Calculated properties

formula; symmetry; case; method; remark; result
ScBa5O6; C2/m, No. 12; (021) slab; r²SCAN; -; WF 2.63 eV
Zr3Mg; Pm-3m, No. 221; (100) slab; r²SCAN; -; surface formation energy 1.55 J/m2
CoLaB; P4/nmm, No. 129; -; r²SCAN; -; magnetization M 0.13 Bohr magnetons per atom
PbSrSe2; P4/mmm, No. 123; -; r2SCAN+rVV10; -; atomic volume 29.7 A^3/atom
Sr2La2O5; Cc; -; HSE06; -; ΔHf -3.09 eV per atom
ordered NbGa1.5Al1.5; P-4m2, No. 115; -; r²SCAN; -; "mass density 6.35 g/cm³; formation energy ΔEcp relative to the most competing phases 37 meV/atom; cohesive energy 4.42 eV per atom; DOS(EF) 0.15 per eV per atom"
Ir2MgO6; P42/mnm, No. 136; -; r²SCAN; -; bulk modulus K 227 GPa
AgMg11Ba; C2/m, No. 12; -; r²SCAN; -; "mass density 2.67 g/cm³; formation energy ΔEcp relative to the most competing phases 17 meV/atom; cohesive energy 1.90 eV per atom; DOS(EF) 0.45 per eV per atom"
NdTlTe2; R-3m, No. 166; -; DD-RSH-CAM; 4f levels left out; offset of the lowest direct gap above the band gap calculated with DD-RSH-CAM 0.86 eV
α-MnS; Fm-3m; -; r2SCAN+U+rVV10; -; "shear modulus G 49 GPa; tensile modulus 124 GPa"
RhTa; P4/mmm, No. 123; (101) slab; PBEsol; -; WF 4.53 eV
Pb24O23Te; Amm2, No. 38; (010) slab; r2SCAN+rVV10; -; surface formation energy 0.72 J/m2
Sn4Co8Y3; P63mc, No. 186; -; r²SCAN; -; average vacancy-set energy 0.84 eV
PtTi2ScN; I4/mcm, No. 140; (001) slab; r²SCAN; -; surface formation energy 1.99 J/m2
cubic NbSrO3; -; (110) slab; r2SCAN+rVV10; -; WF 2.96 eV
Ta54B; P4/mmm, No. 123; nonmagnetic calculation; r²SCAN; -; ΔHf 0.00 eV per atom
AlB2-type zirconium boride; -; (0001) slab; RPBE; on the Zr side of (0001), nearest to Zr; "dissociative adsorption barrier of gas-phase H2 (RPBE) 0.235 eV; RPBE transition-state energy for H2 dissociation 0.24 eV"
NiAs-type titanium monoantimonide; P63/mmc, No. 194; -; r²SCAN; the magnetic order is undecided; "maximum local magnetic moment 0.32 μ_B; magnetization 0.00 T; spin polarization ratio at the Fermi energy (absolute value) 0.00 %; energy gain of the FM state over the most stable alternative spin configuration -2 meV per magnetic atom"
wurtzite indium monoarsenide; P63mc, No. 186; Ca interstitial (Ca_i); a hydrogen-like model (on r2SCAN+rVV10's band mass); a hydrogen-like estimate; "donor level below the CBM 0.00 eV; trap depth of the deepest defect level, relative to the nearest band edge 0.01 eV"
ordered Mg0.2Zn0.8Se; P3m1, No. 156; -; HSE06; -; calculated band gap 2.45 eV
Sc2YN3; P-3m1, No. 164; -; r²SCAN; -; atomic volume 12.4 A^3/atom
HeNb10Si6; P-62m, No. 189; nonmagnetic calculation; r²SCAN; -; atomic volume 15.5 A^3/atom
Sc5S7; C2/m, No. 12; He interstitial (He_i); r²SCAN; in a cell of 24 atoms; "interstitial helium binding energy -1.12 eV; relaxation volume of one He interstitial 6.3 Å³"
YAg4Ir3S8O32; C2/m, No. 12; -; HSE06; -; calculated band gap 3.54 eV